Calculations on Rh(CH2CHCH2)3* → Rh(CH2CHCH2)2* + CH2CHCH2* on NH-precovered Rh(111) (3.8 NH/nm²) (supercell area of 1.57 nm²) with harmonic transition-state theory on RPBE//rev-vdW-DF2 (remark: only an estimate, as no saddle converged; may be too fast, as any rise to the separated fragments isn't counted; the reactant is unbound in this method, so this means little) yield a log10 of the forward rate constant in s⁻¹ (200 °C) of 12.9, a log10 of the forward rate constant in s⁻¹ (300 °C) of 13.0 and a log10 of the forward rate constant in s⁻¹ (400 °C) of 13.0.

With harmonic transition-state theory on optB88-vdW//rev-vdW-DF2, we obtain for the reaction cyclo[CH(SiI)CHCHCHCH]* → cyclo[CH(Si)CHCHCHCH]* + I* on Mo/Si-terminated tetragonal MoSi2(110) (remark: the same calculation in rev-vdW-DF2 missed its lab check on barriers; no saddle, as the path falls straight to the products) a log10 of the forward rate constant in s⁻¹ (200 °C) of 11.4, a log10 of the forward rate constant in s⁻¹ (300 °C) of 11.8, a log10 of the forward rate constant in s⁻¹ (400 °C) of 12.2 and a log10 of the backward rate constant in s⁻¹ (300 °C, per site at unit coverages) of 12.0.

Calculations on the reaction Ir(Me-amd)(CO)2* → Ir(Me-amd)(CO)* + CO* on Ir(111) precovered with 1.9 Me-amd per nm² (1.61 nm² cell, Me-amd: N,N'-dimethylacetamidinate) with harmonic transition-state theory on r²SCAN+rVV10//rev-vdW-DF2 (remark: the same calculation in rev-vdW-DF2 missed its lab check on clean surfaces' barriers; may be too fast, as any rise to the separated fragments isn't counted) yield a log10 of the forward rate constant in s⁻¹ (200 °C) of 11.6, a log10 of the forward rate constant in s⁻¹ (300 °C) of 11.8, a log10 of the forward rate constant in s⁻¹ (400 °C) of 11.9 and a log10 of the reaction probability per collision from the gas (300 °C, if the layer doesn't block it) of 0.0.

Calculations on transfer of CH3O from adsorbed Hf(CH3O) to the Hf/N-terminated HfN(100) surface, leaving Hf* with harmonic transition-state theory on rev-vdW-DF2 (remark: this method missed its lab check on barriers) yield a log10 of the forward rate constant in s⁻¹ (200 °C) of -1.7, a log10 of the forward rate constant in s⁻¹ (300 °C) of 0.8, a log10 of the forward rate constant in s⁻¹ (400 °C) of 2.5 and a log10 of the backward rate constant in s⁻¹ (300 °C, per site at unit coverages) of 6.9.

Calculations on the reaction Ni(EtCp)2* → Ni(EtCp)* + (EtCp)* on Ni/Si-terminated NiSi(111) precovered with 2.6 H per nm² (supercell area of 1.54 nm²) with harmonic transition-state theory on rev-vdW-DF2 (remark: this method missed its lab check on clean surfaces' barriers; DFT didn't follow the whole path; may be too fast, as any rise to the separated fragments isn't counted) yield a log10 of the forward rate constant in s⁻¹ (200 °C) of -1.3, a log10 of the forward rate constant in s⁻¹ (300 °C) of 1.2 and a log10 of the forward rate constant in s⁻¹ (400 °C) of 3.0.

With harmonic transition-state theory on RPBE//rev-vdW-DF2, we obtain for the reaction CH3CHCH2NCH3* → CH3CHCHNCH3* + H* on Al/Cu-terminated θ-CuAl2(101) (remark: the surface itself rearranges) a log10 of the forward rate constant in s⁻¹ (200 °C) of 4.3, a log10 of the forward rate constant in s⁻¹ (300 °C) of 6.0 and a log10 of the forward rate constant in s⁻¹ (400 °C) of 7.2.

Calculations on the reaction Al(iPr-amd)Cl2* → Al(iPr-amd)Cl* + Cl* on Al/Cu-terminated η2-CuAl(001) (axes b < c < a) (iPr-amd: N,N'-diisopropylacetamidinate) with harmonic transition-state theory on r²SCAN+rVV10//rev-vdW-DF2 (remark: the same calculation in rev-vdW-DF2 missed its lab check on barriers) yield a log10 of the forward rate constant in s⁻¹ (200 °C) of 12.2, a log10 of the forward rate constant in s⁻¹ (300 °C) of 12.3, a log10 of the forward rate constant in s⁻¹ (400 °C) of 12.3, a log10 of the backward rate constant in s⁻¹ (300 °C, per site at unit coverages) of 9.3 and a log10 of the reaction probability per collision from the gas (300 °C) of 0.0.

With harmonic transition-state theory on optB88-vdW//rev-vdW-DF2, we obtain for the reaction Ru(cyclo[C(C(CH3)2)CHCHC(CH3)CHCH])* → Ru* + cyclo[C(C(CH3)2)CHCHC(CH3)CHCH]* on Ru(10-11) (remark: the same calculation in rev-vdW-DF2 missed its lab check on barriers; an adsorbate's ring lies on the surface, and has nearly left its metal) a log10 of the forward rate constant in s⁻¹ (200 °C) of -0.6, a log10 of the forward rate constant in s⁻¹ (300 °C) of 1.6 and a log10 of the forward rate constant in s⁻¹ (400 °C) of 3.2.

With harmonic transition-state theory on rev-vdW-DF2, we obtain for the decomposition of surface-bound Pt(CH3)2(CO)2 to surface-bound Pt(CH2)(CH3)(CO)2 and H on Si-terminated PtSi(011) (b < a < c) bearing an I precoverage of 5.7 per nm² (supercell area of 1.58 nm²) (remark: this method missed its lab check on clean surfaces' barriers; the surface itself rearranges; may be too fast, as any rise to the separated fragments isn't counted) a log10 of the forward rate constant in s⁻¹ (200 °C) of -12.9, a log10 of the forward rate constant in s⁻¹ (300 °C) of -8.5, a log10 of the forward rate constant in s⁻¹ (400 °C) of -5.5 and a log10 of the reaction probability per collision from the gas (300 °C, if the layer doesn't block it) of -22.4.

With harmonic transition-state theory on r²SCAN+rVV10//rev-vdW-DF2, we obtain for the reaction Si2H6* → 2 SiH3* on Si-terminated CoSi2(111) precovered with 3.4 (EtCp) per nm² (1.49 nm² cell) (remark: the same calculation in rev-vdW-DF2 missed its lab check on clean surfaces' barriers; the layer has a lower arrangement that the search missed; DFT didn't follow the whole path) a log10 of the forward rate constant in s⁻¹ (200 °C) of -12.4, a log10 of the forward rate constant in s⁻¹ (300 °C) of -8.5, a log10 of the forward rate constant in s⁻¹ (400 °C) of -5.7 and a log10 of the reaction probability per collision from the gas (300 °C, if the layer doesn't block it) of -20.7.

With harmonic transition-state theory on r²SCAN+rVV10//rev-vdW-DF2, we obtain for the reaction CH3CH(CH3)NCHCH3* → CH3CH(CH3)NCCH3* + H* on Al-terminated NiAl(100) (remark: the same calculation in rev-vdW-DF2 missed its lab check on barriers) a log10 of the forward rate constant in s⁻¹ (200 °C) of 9.3, a log10 of the forward rate constant in s⁻¹ (300 °C) of 10.0, a log10 of the forward rate constant in s⁻¹ (400 °C) of 10.5, a log10 of the backward rate constant in s⁻¹ (300 °C, per site at unit coverages) of 7.8 and a log10 of the reaction probability per collision from the gas (300 °C) of 0.0.

With harmonic transition-state theory on r²SCAN+rVV10//rev-vdW-DF2, we obtain for the reaction SiCl4* → SiCl3* + Cl* on Si-terminated NiSi2(111) precovered with 15.6 Si per nm² (1.15 nm² cell) (remark: the same calculation in rev-vdW-DF2 missed its lab check on clean surfaces' barriers; may be too fast, as any rise to the separated fragments isn't counted) a log10 of the forward rate constant in s⁻¹ (200 °C) of 5.4, a log10 of the forward rate constant in s⁻¹ (300 °C) of 6.6, a log10 of the forward rate constant in s⁻¹ (400 °C) of 7.5 and a log10 of the reaction probability per collision from the gas (300 °C) of -6.2.

With harmonic transition-state theory on RPBE//rev-vdW-DF2, we obtain for the reaction Ti(CH3)2Cp2* + H* → Ti(CH3)2(Cp)* + CpH* on Si-terminated C49-TiSi2(021) (axes a < c < b) (remark: the saddle is only one stage's, and another may be higher; the barrier may be far too high, as the path may not begin at the reactant's lowest pose; DFT didn't follow the whole path) a log10 of the forward rate constant in s⁻¹ (200 °C, per site at unit coverages) of -11.6, a log10 of the forward rate constant in s⁻¹ (300 °C, per site at unit coverages) of -7.2, a log10 of the forward rate constant in s⁻¹ (400 °C, per site at unit coverages) of -4.1 and a log10 of the backward rate constant in s⁻¹ (300 °C, per site at unit coverages) of -3.1.

With harmonic transition-state theory on rev-vdW-DF2, we obtain for reaction of adsorbed Mo(acac) with adsorbed H to give adsorbed Mo and adsorbed Hacac on Mo(111) (Hacac: acetylacetone (enol), acac: acetylacetonate) (remark: this method missed its lab check on barriers; the saddle is only one stage's, and another may be higher; DFT didn't follow the whole path) a log10 of the forward rate constant in s⁻¹ (200 °C, per site at unit coverages) of -9.1, a log10 of the forward rate constant in s⁻¹ (300 °C, per site at unit coverages) of -5.1, a log10 of the forward rate constant in s⁻¹ (400 °C, per site at unit coverages) of -2.3 and a log10 of the backward rate constant in s⁻¹ (300 °C, per site at unit coverages) of 4.8.

With harmonic transition-state theory on RPBE//rev-vdW-DF2, we obtain for *SiH4 + *Br → *SiH3 + *HBr on tetragonal WSi2(112), Si-terminated, with 6.4 Br/nm² preadsorbed (supercell area of 1.24 nm²) (remark: the surface itself rearranges; the layer rearranges into a higher form than its reference, and a lower one may exist; the layer has a lower arrangement that the search missed; the barrier may be too high, as the path starts above the reactants' lowest state) a log10 of the forward rate constant in s⁻¹ (200 °C, per site at unit coverages) of -16.2, a log10 of the forward rate constant in s⁻¹ (300 °C, per site at unit coverages) of -11.3 and a log10 of the forward rate constant in s⁻¹ (400 °C, per site at unit coverages) of -7.8.

With harmonic transition-state theory on RPBE//rev-vdW-DF2, we obtain for the reaction Ti(cyclo[CCHCHCHCH])(Cp)* → Ti(Cp)* + cyclo[CCHCHCHCH]* on Si/Ti-terminated Ti5Si3(0001) (remark: the program warned about an electronic state; an adsorbate's ring lies on the surface, and has nearly left its metal; the path may rise further; only an estimate, as no saddle converged) a log10 of the forward rate constant in s⁻¹ (200 °C) of 2.9, a log10 of the forward rate constant in s⁻¹ (300 °C) of 4.5 and a log10 of the forward rate constant in s⁻¹ (400 °C) of 5.7.

Calculations on CH3C(C)NH(ads) → CH3CNH(ads) + C(ads) on Pt(111) with harmonic transition-state theory on r²SCAN+rVV10//rev-vdW-DF2 (remark: the same calculation in rev-vdW-DF2 missed its lab check on barriers) yield a log10 of the forward rate constant in s⁻¹ (200 °C) of 3.6, a log10 of the forward rate constant in s⁻¹ (300 °C) of 5.3, a log10 of the forward rate constant in s⁻¹ (400 °C) of 6.4 and a log10 of the backward rate constant in s⁻¹ (300 °C, per site at unit coverages) of 1.8.

With harmonic transition-state theory on optB88-vdW//rev-vdW-DF2, we obtain for the reaction CCCC* → 2 C2* on Sc/Si-terminated ScSi(010) (axes c < a < b) (remark: the same calculation in rev-vdW-DF2 missed its lab check on barriers) a log10 of the forward rate constant in s⁻¹ (200 °C) of 3.6, a log10 of the forward rate constant in s⁻¹ (300 °C) of 5.1, a log10 of the forward rate constant in s⁻¹ (400 °C) of 6.2 and a log10 of the backward rate constant in s⁻¹ (300 °C, per site at unit coverages) of 2.2.

Calculations on H2* → 2 H* on Si-terminated TaSi2(10-12) at 5.2 Cl nm⁻² precoverage (supercell area of 1.53 nm²) with harmonic transition-state theory on r²SCAN+rVV10//rev-vdW-DF2 (remark: the same calculation in rev-vdW-DF2 missed its lab check on clean surfaces' barriers) yield a log10 of the forward rate constant in s⁻¹ (200 °C) of 9.0, a log10 of the forward rate constant in s⁻¹ (300 °C) of 9.1, a log10 of the forward rate constant in s⁻¹ (400 °C) of 9.2, a log10 of the backward rate constant in s⁻¹ (300 °C, per site at unit coverages) of 7.8 and a log10 of the reaction probability per collision from the gas (300 °C, if the layer doesn't block it) of -2.5.

Calculations on the reaction AlH2(iPr-amd)* → AlH(iPr-amd)* + H* on Co(0001) (iPr-amd: N,N'-diisopropylacetamidinate) with harmonic transition-state theory on optB88-vdW//rev-vdW-DF2 (remark: the same calculation in rev-vdW-DF2 missed its lab check on barriers) yield a log10 of the forward rate constant in s⁻¹ (200 °C) of 11.7, a log10 of the forward rate constant in s⁻¹ (300 °C) of 11.8, a log10 of the forward rate constant in s⁻¹ (400 °C) of 11.9 and a log10 of the backward rate constant in s⁻¹ (300 °C, per site at unit coverages) of 13.1.

With harmonic transition-state theory on optB88-vdW//rev-vdW-DF2, we obtain for the reaction TaI5* → TaI4* + I* on Al-terminated Al3Ta(110) precovered with 7.2 CH3 per nm² (supercell area of 1.4 nm²) (remark: the same calculation in rev-vdW-DF2 missed its lab check on clean surfaces' barriers; the layer has a lower arrangement that the search missed; the layer rearranges into a higher form than its reference, and a lower one may exist; only an estimate, as no saddle converged; may be too fast, as any rise to the separated fragments isn't counted) a log10 of the forward rate constant in s⁻¹ (200 °C) of 9.8, a log10 of the forward rate constant in s⁻¹ (300 °C) of 10.4 and a log10 of the forward rate constant in s⁻¹ (400 °C) of 10.7.

With harmonic transition-state theory on r²SCAN+rVV10//rev-vdW-DF2, we obtain for cyclo[CCCHCHCH](ads) → CHCHCHCC(ads) on the Al-terminated (10-11) surface of Ni2Al3 (remark: the same calculation in rev-vdW-DF2 missed its lab check on barriers) a log10 of the forward rate constant in s⁻¹ (200 °C) of -9.0, a log10 of the forward rate constant in s⁻¹ (300 °C) of -5.1, a log10 of the forward rate constant in s⁻¹ (400 °C) of -2.4 and a log10 of the backward rate constant in s⁻¹ (300 °C) of -0.5.